Crystal, Space group, Case, Functional, Result
Mg4CdTe5, R3m, "(11-20) surface, 9.1 Å film", hybrid DFT (HSE06), average nearest-neighbor distance 2.747 Å; separation of the film's two opposite outermost atomic planes 7.451 Å; shortest interatomic contact 2.725 Å
Hf4Ni3P8, P-4m2, "Se substituting for P (site 3 of 4), 12.5% Se", BEEF-vdW, electronic DOS in a window of about ±0.4 eV centered on the Fermi energy 0.413 states/eV per atom